Simulation summary

Formula  Space group  Theory  Remark  Energy of formation [eV per atom]  measured
tetragonal Al₄BaGe₂Si  P4/mmm  r2SCAN  -  -0.21  -
tetragonal Ag₂GeHgS₄  I4̄2m  PBEsol+D3(BJ)  doubtful: it includes the strain energy of another functional's geometry  -0.25  -
orthorhombic IrMg₃Rh₂  Cmmm  LDA  -  -0.37  -
orthorhombic AgLiSe₆Sr₂Y₂  Amm2  HSE06  -  -1.86  -
rhombohedral BiHf₂NaO₆  R3  WC  doubtful: it includes the strain energy of another functional's geometry  -2.79  -
monoclinic Ac₄N₂Se₃  C2/m  HSE06  doubtful: it includes the strain energy of another functional's geometry  -1.91  -
tetragonal GaSr₅  P4/mmm  MACE-MPA-0 (machine-learned potential)  -  -0.12  -
trigonal AlInN₄Sc₂  P3m1  PBEsol  -  -1.21  -
tetragonal AsPd₅Zr  P4/mmm  HSE06  doubtful: it includes the strain energy of another functional's geometry  -0.83  -
trigonal F₆NaRu  P312  PBEsol  -  -2.08  -
tetragonal CGa₂LaMo₂  P4/mmm  PBEsol  -  -0.39  -
Na2CdSnTe4  I-4  PET-MAD-S 1.6+D3(BJ) (machine-learned potential)  doubtful: it relaxed to a cell whose proportions differ from the given one's by over 8%  -0.64  -
rhombohedral Te₆TiZr₂  R3̄  vdW-DF-cx  doubtful: it includes the strain energy of another functional's geometry  -0.81  -
AgHgAsO4  I-4  PBEsol  doubtful: two programs disagree under PBEsol  -0.65  -
trigonal Al₃Co₂  P3̄m1  r2SCAN  -  -0.36  -
ScZn2Ga  P4/mmm  HSE06  doubtful: it includes the strain energy of another functional's geometry  -0.39  -
InTaO4  F-43m  HSE06  doubtful: it includes the strain energy of another functional's geometry  -2.26  -
rhombohedral KLi₂Sb  R3̄m  AM05  -  -0.52  -
tetragonal CaMnRhSi₂  I4̄m2  optB88-vdW  -  -0.67  -
L12 Ni₃Ti  -  PBEsol  -  -0.50  Ni3Ti (P63/mmc): formation enthalpy = -138.8 kJ/mol, or -0.35964 eV/atom (298 K)
monoclinic Ge₂Pb₂Si  Cm  BLYP  doubtful: it includes the strain energy of another functional's geometry  0.25  -
α-tungsten semicarbide  P3̄m1  LAK  doubtful: it includes the strain energy of another functional's geometry  0.09  formation enthalpy = -26.4 kJ/mol (298 K)
tetragonal GaPt₃Ti₂  P4/mmm  HSE06  -  -0.90  -
trigonal Al₃AsGaSb₃  P3m1  HSE06  -  -0.30  -
tetragonal GaH₅Rb₂  I4mm  WC  -  -0.22  -
orthorhombic Hg₄MgSeTe₄  Imm2  r2SCAN+SOC  -  -0.43  -
orthorhombic C₄NbTi₃  Pmmm  PBEsol  -  -0.88  -
monoclinic Al₅Ga  C2  r2SCAN  -  0.19  -
tetragonal N₃Ti₂Zr  P4/nmm  r2SCAN  -  -1.89  -
tetragonal GaHf₂Nb₂  I4/mmm  HSE06  -  -0.23  -
monoclinic F₂NaO₂  C2/m  PBEsol+D3(BJ)  doubtful: it includes the strain energy of another functional's geometry  -1.12  -
orthorhombic Cs₅F₂H₄Na  Cmmm  SevenNet-l3i5 (machine-learned potential)  -  -0.92  -